crystal; space group; case; method; remark; result
monoclinic ordered Hf0.5Zr0.5O2(010); Pc; 15.1 Å slab; DFT (LDA); -; E_vac − E_CBM 3.72 eV
W3MoTe8; Pm; -; DFT (r2SCAN); doubtful: it includes the strain energy of another functional's geometry; heat of formation -0.15 eV per atom
trigonal MoSe2Te2W; P3m1; Sc_W defect, on 1 of 4 sublattice sites; PBE+D3(BJ); doubtful: the moment doesn't fit the electron count, so bands are partly filled on this k-mesh; "net μ_spin per cell 0.518 Bohr magnetons; maximum local spin moment 0.072 Bohr magnetons"
Cd2GaTaP4; Pmm2; neutral Ga-on-Ta antisite, 32-atom cell; DFT-PBEsol; -; "average nearest-neighbor outward relaxation at the defect site -0.002 angstrom; largest host-atom relaxation distance 0.123 angstrom"
pyrite-type MgTe2; Pa-3; (111) surface, 4.1 Å film; DFT-PBE; -; "mean NN distance 2.741 angstrom; slab thickness d between the centres of the outermost atoms 2.143 angstrom; shortest interatomic distance 2.703 angstrom"
trigonal InN3ScY; P3m1; -; DFT-PBEsol; -; "unit cell dimension a 3.321 angstrom; c-axis lattice parameter 7.946 angstrom"
rhombohedral Al2GaO6Ti; R3; -; DFT-PBE; doubtful: it includes the strain energy of another functional's geometry; E_mix (ref. TiAl3O6 and TiGa3O6, both R3) 11.35 meV/atom
TaNbC2; P-6m2; O substituting for C (next to 6 Ta), 1 in 16; DFT-PBEsol; -; mean density of states in a window of roughly ±0.4 eV centred on EF 0.246 states/eV per atom
CdZn5O6; P3m1; P substituting for O (site 4 of 6), 1 in 24; DFT-PBE; -; substitutional energy 4.42 eV
Sc4InAl2GaN8; P2/m; -; r2SCAN0; -; theoretical electronic band gap 3.02 eV
monoclinic Cl4H8LiNa3O4; C2/m; -; DFT (r2SCAN); -; me* 0.46 m0
C54 TiSi2; Fddd; (001) surface, 8.5 Å film; DFT-PBEsol; -; surface energy 2.15 J/m2